r2SCAN with half a core hole predicts that an O atom (neighbours In at 2.10 Å (which has 5 O), In at 2.22 Å (6 O), In at 2.24 Å (5 O), In at 2.39 Å (6 O)) in amorphous InGaZnO4 (defect-free, quenched sample 2, 1 eV broadening, energy scale calibrated to ZnO's measured peak) (remark: not checked against measurements; a learned potential made the glass) has a σ_peak (O K-edge absorption, 1st of 4 peaks) of 1.59 Mb, a maximum cross-section σ_max of O K-edge absorption peak 2 of 4 of 0.76 Mb, a maximum cross-section of the 3rd of 4 peaks in the O K-edge absorption spectrum of 0.88 Mb and an O K-edge absorption cross section at the 4th of 4 peaks of 0.38 Mb.